Relaxed structures from a DFT study of Ag at the coincidence interface of Rh(111) with Ta-terminated WC-type TaN(0001)

They can include metastable forms and reference structures, such as a clean host or a free molecule. Learned potentials proposed many of the starting structures, and made any amorphous part.

A periodic cell (AgN39Rh95Ta52), relaxed in r2SCAN with the first 42 atoms held:
187
Lattice="10.7495 0 0 -5.3747 9.3093 0 -5.3747 3.1031 24.1894" pbc="T T T"
Rh 2.995 0.157 0.047
Rh 0.379 0.377 0.047
Rh -3.879 7.311 0.047
N 0.799 2.875 20.367
N 3.673 3.554 20.371
N -4.192 4.278 20.402
N -1.276 5.026 20.371
N 1.623 5.718 20.35
N -6.252 6.426 20.367
N -3.349 7.147 20.393
N -0.427 7.853 20.367
N 2.473 8.575 20.371
N -5.403 9.31 20.393
N -2.502 10.007 20.393
N 0.404 10.711 20.402
N -7.465 11.475 20.402
Ta 0.372 4.586 21.834
Ta 3.23 5.201 21.834
Ta 1.268 7.368 21.834
Ta -3.751 8.821 21.839
Ta 5.277 3.033 21.867
Ta -2.529 3.896 21.867
Ta -4.65 5.93 21.858
Ta -1.665 6.715 21.858
Ta -6.618 8.068 21.858
Ta -0.798 9.489 21.858
Ta -8.628 10.225 21.867
Ta -5.806 11.045 21.858
Ta -2.97 11.681 21.858
Rh 0.361 3.271 24.041
Rh 3.103 3.512 24.026
Rh -1.027 5.54 24.026
Rh 1.623 5.718 23.971
Rh -6.376 5.848 24.041
Rh 0.135 8.035 24.041
Rh -7.955 8.103 24.026
Rh -5.049 8.054 24.039
Rh -2.438 8.081 24.039
Rh -3.767 10.329 24.039
Rh -3.614 5.725 24.094
Rh -6.501 10.251 24.094
Rh -1.139 10.488 24.094
Rh 5.673 1.816 2.127
Rh 8.336 1.878 2.127
Rh 4.295 4.123 2.127
Rh -1.113 4.194 2.13
Rh 1.622 4.168 2.124
Rh 6.952 4.154 2.13
Rh 0.262 6.484 2.117
Rh 2.954 6.505 2.117
Rh 1.655 8.839 2.131
Rh 2.993 1.794 2.171
Rh 0.275 1.895 2.179
Rh -2.473 6.486 2.168
Rh 5.59 6.474 2.174
Rh -3.761 8.82 2.241
Rh -1.029 8.784 2.175
Rh 4.322 8.875 2.164
Rh -1.073 1.085 4.334
Rh 4.298 1.053 4.336
Rh 6.993 1.057 4.316
Rh -2.428 3.408 4.321
Rh 0.266 3.417 4.333
Rh 2.942 3.392 4.333
Rh 5.625 3.384 4.32
Rh -3.786 5.716 4.341
Rh -1.079 5.726 4.335
Rh 1.605 5.717 4.318
Rh 4.272 5.71 4.331
Rh 0.281 8.031 4.331
Rh 2.955 8.041 4.327
Rh 1.608 1.075 4.371
Rh -5.123 8.041 4.372
Rh -2.416 8.035 4.375
Rh -1.09 2.609 6.503
Rh 1.579 2.63 6.538
Rh 4.266 2.628 6.505
Rh 6.971 2.605 6.488
Rh 0.261 4.945 6.542
Rh 2.929 4.947 6.541
Rh 5.633 4.943 6.505
Rh -2.413 4.951 6.508
Rh 1.605 7.245 6.512
Rh -3.765 7.266 6.533
Rh 4.273 7.253 6.543
Rh -5.128 9.592 6.529
Rh -2.434 9.609 6.533
Rh 0.241 9.613 6.489
Rh 2.953 9.586 6.478
Rh -1.055 7.282 6.552
Rh 0.22 1.792 8.726
Rh 8.31 1.82 8.65
Rh 2.894 1.86 8.708
Rh 5.559 1.916 8.665
Rh -1.079 4.122 8.711
Rh 4.283 4.201 8.698
Rh 7.013 4.178 8.653
Rh -2.406 6.514 8.714
Rh 5.675 6.49 8.734
Rh -3.787 8.822 8.719
Ag 1.548 8.797 8.748
Rh 4.323 8.779 8.712
Rh -1.168 8.864 8.742
Rh 1.59 4.16 8.765
Rh 0.218 6.437 8.77
Rh 2.967 6.457 8.761
Rh -2.433 3.284 10.825
Rh 5.669 3.498 10.815
Rh 1.431 10.402 10.908
Rh 0.291 3.309 11.016
Rh 3.006 3.523 11.017
Rh -1.044 5.556 11.034
Rh -3.65 5.687 10.96
Rh 4.309 5.822 11.025
Rh -5.108 8.027 11.017
Rh -2.459 8.087 11.008
Rh -6.595 10.269 10.965
Rh -3.837 10.359 11.018
Rh -1.167 10.505 10.96
Rh 1.587 5.733 11.119
Rh 0.092 7.982 11.095
Rh 2.771 8.076 11.081
Ta -0.427 1.724 13.201
Ta 2.421 2.365 13.205
Ta 5.305 3.031 13.195
Ta -2.513 3.899 13.2
Ta 0.372 4.583 13.243
Ta 3.236 5.193 13.246
Ta -4.638 5.93 13.209
Ta -1.654 6.727 13.209
Ta -6.612 8.062 13.217
Ta -3.749 8.817 13.207
Ta -0.786 9.504 13.209
Ta 2.129 10.231 13.219
Ta 1.277 7.374 13.259
N -2.075 2.165 14.673
N 0.807 2.871 14.695
N 3.685 3.551 14.696
N -4.18 4.283 14.667
N -1.267 5.027 14.7
N 1.629 5.717 14.726
N 4.504 6.425 14.703
N -3.342 7.149 14.669
N -0.422 7.857 14.706
N 2.479 8.578 14.711
N -5.395 9.306 14.669
N -2.496 10.005 14.666
N 0.413 10.711 14.675
Ta 2.459 2.37 16.094
Ta 5.351 3.084 16.091
Ta -2.511 3.815 16.092
Ta 0.385 4.528 16.108
Ta 3.281 5.234 16.108
Ta -4.58 5.954 16.095
Ta -1.685 6.675 16.097
Ta 1.221 7.391 16.114
Ta -6.635 8.108 16.101
Ta -3.745 8.821 16.088
Ta -0.844 9.532 16.096
Ta 2.053 10.258 16.099
Ta -5.81 10.978 16.093
N 0.802 2.852 17.533
N 3.699 3.558 17.534
N -4.166 4.282 17.535
N -1.278 5.005 17.535
N 1.627 5.717 17.538
N -6.227 6.434 17.536
N -3.34 7.15 17.533
N -0.442 7.867 17.536
N 2.463 8.591 17.539
N -5.398 9.305 17.533
N -2.503 10.01 17.532
N 0.393 10.728 17.536
N -7.467 11.455 17.536
Ta 5.346 3.083 18.978
Ta -2.516 3.814 18.978
Ta 0.381 4.529 18.964
Ta 3.277 5.234 18.965
Ta -4.585 5.953 18.973
Ta -1.689 6.674 18.971
Ta 1.218 7.39 18.966
Ta -6.639 8.11 18.972
Ta -3.749 8.821 18.972
Ta -0.848 9.532 18.974
Ta -8.702 10.258 18.98
Ta -5.815 10.979 18.973
Ta -2.92 11.679 18.97

A periodic cell (AgN39Rh95Ta52), relaxed in r2SCAN with the first 42 atoms held:
187
Lattice="10.7495 0 0 -5.3747 9.3093 0 -5.3747 3.1031 24.1894" pbc="T T T"
Rh 2.995 0.157 0.047
Rh 0.379 0.377 0.047
Rh -3.879 7.311 0.047
N 0.799 2.875 20.367
N 3.673 3.554 20.371
N -4.192 4.278 20.402
N -1.276 5.026 20.371
N 1.623 5.718 20.35
N -6.252 6.426 20.367
N -3.349 7.147 20.393
N -0.427 7.853 20.367
N 2.473 8.575 20.371
N -5.403 9.31 20.393
N -2.502 10.007 20.393
N 0.404 10.711 20.402
N -7.465 11.475 20.402
Ta 0.372 4.586 21.834
Ta 3.23 5.201 21.834
Ta 1.268 7.368 21.834
Ta -3.751 8.821 21.839
Ta 5.277 3.033 21.867
Ta -2.529 3.896 21.867
Ta -4.65 5.93 21.858
Ta -1.665 6.715 21.858
Ta -6.618 8.068 21.858
Ta -0.798 9.489 21.858
Ta -8.628 10.225 21.867
Ta -5.806 11.045 21.858
Ta -2.97 11.681 21.858
Rh 0.361 3.271 24.041
Rh 3.103 3.512 24.026
Rh -1.027 5.54 24.026
Rh 1.623 5.718 23.971
Rh -6.376 5.848 24.041
Rh 0.135 8.035 24.041
Rh -7.955 8.103 24.026
Rh -5.049 8.054 24.039
Rh -2.438 8.081 24.039
Rh -3.767 10.329 24.039
Rh -3.614 5.725 24.094
Rh -6.501 10.251 24.094
Rh -1.139 10.488 24.094
Rh 5.685 1.829 2.132
Rh 8.35 1.889 2.127
Rh 4.307 4.136 2.128
Rh -1.099 4.206 2.131
Rh 1.64 4.176 2.123
Rh 6.964 4.167 2.129
Rh 0.275 6.501 2.124
Rh 2.964 6.518 2.12
Rh 1.667 8.852 2.128
Rh 3.004 1.807 2.166
Rh 0.29 1.906 2.174
Rh -2.464 6.5 2.169
Rh 5.6 6.486 2.177
Rh -3.75 8.834 2.243
Rh -1.018 8.8 2.176
Rh 4.332 8.886 2.167
Rh -1.056 1.099 4.342
Rh 4.322 1.071 4.341
Rh 7.014 1.078 4.317
Rh -2.402 3.43 4.311
Rh 0.286 3.434 4.331
Rh 2.953 3.416 4.327
Rh 5.642 3.403 4.319
Rh -3.772 5.737 4.345
Rh -1.058 5.746 4.333
Rh 1.625 5.739 4.322
Rh 4.289 5.731 4.337
Rh 0.3 8.047 4.329
Rh 2.973 8.06 4.334
Rh 1.626 1.093 4.374
Rh -5.106 8.062 4.373
Rh -2.401 8.059 4.375
Rh -1.066 2.641 6.504
Rh 1.606 2.657 6.539
Rh 4.274 2.668 6.479
Rh 7.018 2.654 6.453
Rh -2.384 4.976 6.501
Rh 0.293 4.976 6.542
Rh 5.655 4.959 6.522
Rh -3.744 7.293 6.535
Rh -1.04 7.304 6.534
Rh 1.623 7.291 6.547
Rh 4.305 7.273 6.541
Rh -5.106 9.612 6.533
Rh -2.403 9.639 6.545
Rh 0.285 9.609 6.482
Rh 2.955 9.606 6.514
Rh 2.957 4.974 6.55
Rh 0.251 1.826 8.731
Rh 8.37 1.823 8.653
Rh 2.874 1.876 8.721
Ag 5.607 1.929 8.675
Rh -1.034 4.171 8.694
Rh -3.68 4.26 8.663
Rh 4.289 4.288 8.732
Rh -5.045 6.531 8.74
Rh -2.366 6.552 8.707
Rh -3.755 8.85 8.722
Rh 1.607 8.823 8.722
Rh 4.31 8.816 8.719
Rh -1.107 8.859 8.731
Rh 1.627 4.193 8.768
Rh 0.274 6.527 8.761
Rh 2.957 6.542 8.769
Rh -2.376 3.345 10.794
Rh 5.731 3.597 10.894
Rh 1.493 10.476 10.875
Rh 0.334 3.347 11.013
Rh 3.055 3.558 11.033
Rh -0.987 5.622 11.017
Rh -3.592 5.761 10.962
Rh 4.321 5.893 11.041
Rh -5.064 8.067 11.011
Rh -2.4 8.135 11.024
Rh 0.184 8.087 11.012
Rh -6.55 10.314 10.968
Rh -3.803 10.391 11.024
Rh -1.123 10.561 11.015
Rh 1.626 5.758 11.12
Rh 2.797 8.119 11.053
Ta -0.427 1.722 13.207
Ta 2.412 2.363 13.209
Ta 5.292 3.009 13.212
Ta -2.532 3.865 13.191
Ta 0.368 4.58 13.242
Ta 3.231 5.187 13.248
Ta -4.654 5.902 13.202
Ta -1.682 6.697 13.208
Ta 1.265 7.366 13.247
Ta 4.139 8.05 13.214
Ta -3.755 8.809 13.208
Ta -0.81 9.476 13.212
Ta 2.122 10.197 13.205
N -2.087 2.146 14.668
N 0.801 2.866 14.699
N 3.68 3.542 14.703
N -4.192 4.264 14.667
N -1.279 5.013 14.694
N 1.624 5.71 14.723
N 4.5 6.415 14.703
N -3.353 7.135 14.665
N -0.432 7.842 14.702
N 2.473 8.561 14.705
N -5.401 9.298 14.67
N -2.504 9.998 14.667
N 0.402 10.691 14.674
Ta 2.453 2.362 16.097
Ta 5.345 3.072 16.095
Ta -2.518 3.803 16.089
Ta 0.379 4.52 16.107
Ta 3.276 5.226 16.109
Ta -4.587 5.943 16.093
Ta -1.692 6.664 16.095
Ta 1.215 7.38 16.109
Ta -6.64 8.1 16.098
Ta -3.752 8.812 16.088
Ta -0.851 9.521 16.096
Ta 2.046 10.246 16.095
Ta -5.816 10.97 16.094
N 0.797 2.847 17.534
N 3.694 3.552 17.536
N -4.169 4.275 17.534
N -1.283 4.998 17.533
N 1.623 5.712 17.537
N -6.23 6.428 17.535
N -3.345 7.143 17.531
N -0.446 7.859 17.535
N 2.459 8.584 17.537
N -5.402 9.299 17.533
N -2.508 10.004 17.532
N 0.389 10.72 17.536
N -7.472 11.448 17.535
Ta 5.344 3.08 18.979
Ta -2.519 3.81 18.977
Ta 0.379 4.526 18.964
Ta 3.275 5.232 18.965
Ta -4.587 5.95 18.973
Ta -1.691 6.671 18.971
Ta 1.216 7.387 18.965
Ta -6.641 8.107 18.972
Ta -3.752 8.818 18.972
Ta -0.85 9.528 18.974
Ta -8.704 10.254 18.979
Ta -5.817 10.976 18.973
Ta -2.922 11.676 18.971

A periodic cell (AgN39Rh95Ta52), relaxed in r2SCAN with the first 42 atoms held:
187
Lattice="10.7495 0 0 -5.3747 9.3093 0 -5.3747 3.1031 24.1894" pbc="T T T"
Rh 2.995 0.157 0.047
Rh 0.379 0.377 0.047
Rh -3.879 7.311 0.047
N 0.799 2.875 20.367
N 3.673 3.554 20.371
N -4.192 4.278 20.402
N -1.276 5.026 20.371
N 1.623 5.718 20.35
N -6.252 6.426 20.367
N -3.349 7.147 20.393
N -0.427 7.853 20.367
N 2.473 8.575 20.371
N -5.403 9.31 20.393
N -2.502 10.007 20.393
N 0.404 10.711 20.402
N -7.465 11.475 20.402
Ta 0.372 4.586 21.834
Ta 3.23 5.201 21.834
Ta 1.268 7.368 21.834
Ta -3.751 8.821 21.839
Ta 5.277 3.033 21.867
Ta -2.529 3.896 21.867
Ta -4.65 5.93 21.858
Ta -1.665 6.715 21.858
Ta -6.618 8.068 21.858
Ta -0.798 9.489 21.858
Ta -8.628 10.225 21.867
Ta -5.806 11.045 21.858
Ta -2.97 11.681 21.858
Rh 0.361 3.271 24.041
Rh 3.103 3.512 24.026
Rh -1.027 5.54 24.026
Rh 1.623 5.718 23.971
Rh -6.376 5.848 24.041
Rh 0.135 8.035 24.041
Rh -7.955 8.103 24.026
Rh -5.049 8.054 24.039
Rh -2.438 8.081 24.039
Rh -3.767 10.329 24.039
Rh -3.614 5.725 24.094
Rh -6.501 10.251 24.094
Rh -1.139 10.488 24.094
Rh 5.684 1.818 2.128
Rh 8.349 1.879 2.128
Rh 4.306 4.124 2.129
Rh -1.1 4.195 2.125
Rh 1.634 4.167 2.119
Rh 6.965 4.156 2.129
Rh 0.274 6.486 2.118
Rh 2.963 6.506 2.119
Rh 1.666 8.84 2.129
Rh 3.003 1.797 2.166
Rh 0.288 1.899 2.173
Rh -2.464 6.486 2.167
Rh 5.599 6.475 2.175
Rh -3.752 8.824 2.241
Rh -1.018 8.787 2.174
Rh 4.331 8.876 2.166
Rh -1.06 1.082 4.34
Rh 4.321 1.054 4.34
Rh 7.011 1.059 4.315
Rh -2.409 3.409 4.318
Rh 0.281 3.419 4.33
Rh 2.957 3.396 4.33
Rh 5.639 3.386 4.317
Rh -3.773 5.719 4.34
Rh -1.062 5.729 4.334
Rh 1.623 5.723 4.317
Rh 4.286 5.712 4.334
Rh 0.299 8.034 4.33
Rh 2.969 8.042 4.333
Rh 1.622 1.077 4.367
Rh -5.109 8.044 4.37
Rh -2.402 8.04 4.367
Rh -1.069 2.616 6.502
Rh 1.596 2.638 6.523
Rh 4.29 2.638 6.504
Rh 6.998 2.622 6.471
Rh 5.653 4.946 6.513
Rh -2.389 4.95 6.5
Rh 0.285 4.952 6.536
Rh 2.955 4.953 6.549
Rh 4.301 7.25 6.539
Rh -3.747 7.269 6.532
Rh -1.044 7.277 6.524
Rh 1.622 7.265 6.545
Rh -5.109 9.591 6.531
Rh -2.414 9.612 6.523
Rh 0.279 9.609 6.504
Rh 2.959 9.577 6.509
Rh 5.641 1.904 8.628
Rh -3.696 4.187 8.649
Rh 0.247 1.801 8.722
Rh 8.322 1.793 8.65
Rh 2.91 1.876 8.658
Rh -1.04 4.14 8.702
Rh 4.314 4.203 8.724
Rh -2.376 6.516 8.699
Rh 5.7 6.5 8.73
Rh -3.75 8.832 8.716
Rh -1.091 8.834 8.682
Rh 1.574 8.823 8.718
Rh 4.309 8.787 8.711
Rh 1.619 4.166 8.763
Rh 0.271 6.494 8.756
Rh 2.961 6.508 8.764
Rh -2.378 3.296 10.812
Rh 1.515 10.41 10.831
Rh 5.733 3.559 10.86
Ag -1.135 10.524 10.873
Rh 0.334 3.321 11.014
Rh 3.022 3.569 11.039
Rh -1.007 5.587 11.02
Rh -3.608 5.711 10.956
Rh 4.329 5.849 11.024
Rh -5.065 8.031 11.013
Rh 0.169 8.019 11.031
Rh -2.421 8.069 10.995
Rh 2.794 8.081 11.043
Rh -6.548 10.277 10.963
Rh -3.833 10.359 11.028
Rh 1.61 5.741 11.123
Ta -0.439 1.723 13.209
Ta 2.412 2.369 13.21
Ta 5.301 3.016 13.208
Ta -2.524 3.885 13.195
Ta 0.367 4.582 13.243
Ta 3.24 5.197 13.246
Ta -4.647 5.918 13.204
Ta -1.668 6.713 13.21
Ta -6.607 8.066 13.209
Ta -3.731 8.816 13.208
Ta -0.795 9.46 13.246
Ta 2.113 10.222 13.209
Ta 1.277 7.37 13.252
N -2.084 2.158 14.67
N 0.805 2.87 14.696
N 3.68 3.549 14.698
N -4.188 4.274 14.667
N -1.273 5.02 14.698
N 1.626 5.716 14.724
N 4.505 6.423 14.701
N -3.347 7.143 14.668
N -0.423 7.857 14.704
N 2.477 8.573 14.702
N -5.398 9.307 14.666
N -2.504 9.997 14.68
N 0.412 10.7 14.684
Ta 2.456 2.367 16.098
Ta 5.347 3.079 16.095
Ta -2.515 3.81 16.091
Ta 0.382 4.526 16.107
Ta 3.279 5.231 16.108
Ta -4.583 5.949 16.093
Ta -1.689 6.67 16.098
Ta 1.219 7.387 16.112
Ta -6.638 8.106 16.097
Ta -3.749 8.817 16.09
Ta -0.848 9.53 16.102
Ta 2.049 10.253 16.097
Ta -5.813 10.975 16.094
N 0.799 2.851 17.534
N 3.696 3.556 17.535
N -4.168 4.279 17.534
N -1.28 5.002 17.535
N 1.625 5.715 17.537
N -6.228 6.432 17.534
N -3.342 7.147 17.532
N -0.443 7.864 17.537
N 2.461 8.588 17.537
N -5.4 9.302 17.532
N -2.506 10.007 17.535
N 0.392 10.725 17.539
N -7.47 11.452 17.535
Ta 5.345 3.082 18.979
Ta -2.518 3.812 18.978
Ta 0.38 4.527 18.965
Ta 3.276 5.234 18.965
Ta -4.586 5.952 18.973
Ta -1.69 6.673 18.972
Ta 1.217 7.389 18.966
Ta -6.64 8.108 18.971
Ta -3.751 8.82 18.973
Ta -0.849 9.53 18.976
Ta -8.703 10.256 18.98
Ta -5.816 10.978 18.973
Ta -2.922 11.678 18.972

A slab (AgN39Rh96Ta52, net moment 4.6 μB), relaxed in r2SCAN with the first 42 atoms held:
188
Lattice="10.7495 0 0 -5.3747 9.3093 0 0 0 34.85" pbc="T T F"
N 0.803 2.876 13.643
N 3.677 3.555 13.647
N -1.272 5.027 13.647
N 1.627 5.719 13.626
N 4.501 6.427 13.643
N -0.423 7.855 13.643
N 2.477 8.576 13.647
N 10.725 0.002 13.669
N 2.876 0.699 13.669
N 5.783 1.403 13.678
N 8.663 2.167 13.678
N 6.561 4.279 13.678
N -3.345 7.148 13.669
Ta 4.581 0.181 15.133
Ta 7.5 0.917 15.143
Ta -0.427 1.738 15.133
Ta 2.408 2.373 15.134
Ta 5.281 3.034 15.143
Ta 8.224 3.897 15.143
Ta 0.376 4.587 15.11
Ta 3.234 5.202 15.11
Ta 6.103 5.931 15.133
Ta -1.661 6.716 15.134
Ta 1.272 7.369 15.11
Ta 4.135 8.069 15.134
Ta -3.747 8.822 15.115
Rh 1.627 5.719 17.247
Rh 1.612 1.021 17.314
Rh 0.365 3.272 17.317
Rh 3.107 3.513 17.302
Rh -1.023 5.542 17.302
Rh 4.377 5.85 17.317
Rh 0.139 8.036 17.317
Rh -2.434 8.082 17.314
Rh 2.798 8.104 17.302
Rh 5.704 8.055 17.314
Rh 9.627 0.943 17.37
Rh 4.24 1.18 17.37
Rh 7.139 5.726 17.37
Rh 6.875 1.106 17.512
Rh 8.373 3.261 17.512
Rh 5.757 3.482 17.512
Ag 3.695 3.567 4.346
Ta 4.523 0.227 6.498
Ta 7.417 0.947 6.506
Ta -0.44 1.659 6.506
Ta 2.42 2.343 6.502
Ta 5.394 3.081 6.504
Ta 8.243 3.808 6.508
Ta 0.383 4.525 6.494
Ta 3.269 5.288 6.499
Ta 6.177 5.96 6.498
Ta -1.682 6.674 6.501
Ta 1.214 7.393 6.503
Ta 4.106 8.107 6.504
Ta -3.749 8.821 6.507
N 3.695 3.569 7.945
N 2.863 0.697 7.969
N 5.769 1.418 7.971
N 8.656 2.139 7.974
N 0.792 2.85 7.967
N 6.598 4.287 7.97
N -1.264 5.004 7.965
N 1.621 5.728 7.963
N 4.522 6.444 7.967
N -3.337 7.146 7.968
N -0.444 7.872 7.965
N 2.455 8.586 7.97
N 5.349 9.3 7.972
Ta 4.521 0.229 9.369
Ta 7.417 0.946 9.374
Ta -0.44 1.663 9.373
Ta 2.456 2.378 9.364
Ta 5.346 3.093 9.368
Ta 8.242 3.81 9.374
Ta 0.387 4.527 9.362
Ta 3.281 5.239 9.36
Ta 6.173 5.956 9.369
Ta -1.682 6.674 9.367
Ta 1.214 7.392 9.365
Ta 4.109 8.108 9.37
Ta -3.748 8.821 9.373
N 2.87 0.705 10.81
N 5.764 1.421 10.812
N 8.655 2.143 10.814
N 0.801 2.855 10.804
N 3.696 3.566 10.801
N 6.585 4.285 10.812
N -1.271 5.005 10.805
N 1.627 5.719 10.795
N 4.521 6.435 10.804
N -3.338 7.15 10.81
N -0.441 7.868 10.804
N 2.458 8.588 10.807
N 5.349 9.303 10.812
Ta 4.528 0.224 12.25
Ta 2.456 2.373 12.245
Ta 0.384 4.53 12.235
Ta 3.279 5.237 12.234
Ta 6.167 5.955 12.25
Ta -1.685 6.675 12.246
Ta 1.219 7.391 12.236
Ta 4.111 8.11 12.247
Ta 7.423 0.948 12.257
Ta -0.438 1.67 12.251
Ta 5.347 3.086 12.255
Ta 8.236 3.815 12.256
Ta -3.748 8.822 12.251
Rh 0.278 0.278 19.592
Rh 2.967 0.303 19.591
Rh 5.605 0.267 19.641
Rh 8.292 0.279 19.634
Rh -1.009 2.581 19.639
Rh 1.67 2.637 19.599
Rh 4.335 2.672 19.634
Rh -2.362 4.901 19.634
Rh 0.317 4.921 19.601
Rh 2.978 4.983 19.601
Rh 5.669 5.005 19.64
Rh -1.06 7.227 19.602
Rh -3.73 7.271 19.592
Rh 1.594 7.258 19.602
Rh 4.28 7.298 19.6
Rh 7.004 2.617 19.703
Rh 0.306 1.828 21.802
Rh 2.982 1.845 21.803
Rh 5.651 1.844 21.83
Rh 8.353 1.831 21.829
Rh -1.038 4.149 21.812
Rh 1.647 4.166 21.799
Rh 4.328 4.194 21.812
Rh 7.014 4.178 21.83
Rh -2.4 6.489 21.803
Rh 0.277 6.485 21.799
Rh 2.969 6.511 21.799
Rh 5.665 6.52 21.802
Rh -3.744 8.824 21.792
Rh -1.078 8.815 21.803
Rh 1.605 8.819 21.812
Rh 4.312 8.828 21.803
Rh 1.638 1.066 24.012
Rh 4.317 1.06 24.011
Rh 7.007 1.063 24.013
Rh 9.705 1.066 24.01
Rh 0.299 3.394 24.007
Rh 2.98 3.396 24.005
Rh 5.663 3.398 24.014
Rh 8.358 3.394 24.013
Rh -1.052 5.719 24.006
Rh 1.634 5.722 23.998
Rh 4.318 5.729 24.007
Rh 7.006 5.729 24.011
Rh -2.399 8.046 24.012
Rh 0.286 8.042 24.008
Rh 2.975 8.05 24.005
Rh 5.665 8.053 24.012
Rh 0.292 0.292 26.194
Rh 2.976 0.29 26.195
Rh 5.663 0.29 26.188
Rh 8.353 0.292 26.187
Rh -1.052 2.619 26.187
Rh 1.636 2.618 26.19
Rh 4.32 2.618 26.187
Rh 7.008 2.619 26.187
Rh -2.399 4.948 26.187
Rh 0.29 4.946 26.187
Rh 2.977 4.948 26.187
Rh 5.663 4.948 26.188
Rh -3.743 7.275 26.194
Rh -1.057 7.272 26.19
Rh 1.632 7.273 26.187
Rh 4.32 7.277 26.189
Rh 0.295 1.845 28.345
Rh 2.984 1.843 28.346
Rh 5.669 1.842 28.342
Rh 8.357 1.844 28.342
Rh -1.05 4.17 28.341
Rh 1.64 4.171 28.34
Rh 4.326 4.171 28.341
Rh 7.011 4.171 28.342
Rh -2.395 6.497 28.345
Rh 0.293 6.496 28.341
Rh 2.98 6.499 28.341
Rh 5.666 6.499 28.345
Rh -3.738 8.826 28.349
Rh -1.049 8.823 28.345
Rh 1.637 8.825 28.341
Rh 4.324 8.828 28.346
